DFT results

formula	symmetry	case	measured	theory	result
ordered Na0.5Li0.5BeBi	P-3m1	-	-	HSE	calculated direct gap Eg,dir 1.073 eV
Mg3Cd3S5Se	P3m1	-	-	HSE	calculated direct gap Eg,dir 2.751 eV
β-Al2TiO5	Cmcm	+0.75% biaxial strain in the (100) plane	-	HSE	calculated direct gap Eg,dir 5.023 eV
In2Ga2AlN5	I-4m2	-	-	r²SCAN	calculated direct gap Eg,dir 1.228 eV
ordered Rb0.5Cs0.5ScSe2	P-6m2	-	-	DD-PBE0	calculated direct gap Eg,dir 3.182 eV
CaOsRuO6	P312	on the lattice of SrOsRuO6	-	GW (G₀W₀@r²SCAN)	calculated direct gap Eg,dir 0.427 eV
Pb3Ta2O8	R-3m	on the lattice of Ba3Ta2O8	-	mBEEF	calculated direct gap Eg,dir 3.631 eV
NaGaSe2	R-3m	on the lattice of InGaSe2	-	GGA-PBEsol	calculated direct gap Eg,dir 0.245 eV
NaSrIrH6	F-43m	-	-	GGA-PBEsol	calculated direct gap Eg,dir 3.268 eV
KAgGa2S4	I-42m	-	-	HSE	calculated direct gap Eg,dir 2.166 eV
alpha-CO	P213	at 1 GPa	-	HSE06+D3	calculated direct gap Eg,dir 7.721 eV
Li2ClI	I-42d	+3% biaxial strain in the (001) plane, other dimensions held	-	evGW0@PBEsol	calculated direct gap Eg,dir 6.689 eV
Rb4OBr2	I4/mmm	-	-	rSCAN	calculated direct gap Eg,dir 0.914 eV
MgCu2SnSSe3	Cm	-	-	SOGGA11-X	calculated direct gap Eg,dir 3.083 eV
Y2S3	C2/m	-	Y2S3 (monoclinic, P21/m): band gap = 2.58 eV	HSE	calculated direct gap Eg,dir 2.927 eV
LiAlTe2O8	C2/m	on the lattice of LiAlSe2O8	-	HSE	calculated direct gap Eg,dir 3.152 eV
In5AlSb6	P-4m2	-	-	TPSSh	calculated direct gap Eg,dir 0.543 eV
Y2C3N6	C2/m	-4.5% biaxial strain in the (001) plane	-	HISS	calculated direct gap Eg,dir 4.184 eV; total energy per atom referenced to zero strain 31.31 meV per atom; mean in-plane normal stress in the tension-positive convention -9.517 GPa
ordered Sn0.5Ge0.5O2	I-4m2	-0.8% biaxial strain in the (001) plane	-	WC	calculated direct gap Eg,dir 1.946 eV
Be2Zn3Se4Te	R3m	-	-	HSE	calculated direct gap Eg,dir 2.529 eV
Al6PAs5	C222	+0.75% biaxial strain in the (001) plane	-	HSE	calculated direct gap Eg,dir 2.038 eV
InAlS3	R3m	+1.5% biaxial strain in the (0001) plane	-	vdW-DF2	calculated direct gap Eg,dir 1.234 eV
Rb2InBiI6	R-3	-3.6% biaxial strain in the (11-20) plane, other dimensions held	-	r²SCAN	calculated direct gap Eg,dir 0.774 eV
ordered In0.2Ga0.4Al0.4N	R3m	-	-	AM05	calculated direct gap Eg,dir 0.934 eV
AgGaCl3Br	P1	+2% uniaxial strain along [100], other dimensions held	-	HSE	calculated direct gap Eg,dir 4.750 eV
CsScSe2	R-3m	on the lattice of CsScS2	-	evGW0@r²SCAN	calculated direct gap Eg,dir 3.585 eV
CaZn3SeTe3	R3m	+1.6% biaxial strain in the (0001) plane	-	r²SCAN+D3(BJ)-ATM	calculated direct gap Eg,dir 1.748 eV
CaSnWO6	P312	-	-	r²SCAN	calculated direct gap Eg,dir 3.267 eV
Hf2P2Se	P-3m1	-	-	HSEsol	calculated direct gap Eg,dir 0.911 eV
BaPbTe2	R-3m	-	-	HSE	calculated direct gap Eg,dir 2.230 eV
CdHOBr	P6_3mc	+3% biaxial strain in the (0001) plane	-	vdW-DF2	calculated direct gap Eg,dir 1.200 eV
marcasite FeS2	Pnnm	-0.75% biaxial strain in the (001) plane	-	HSEsol	calculated direct gap Eg,dir 2.988 eV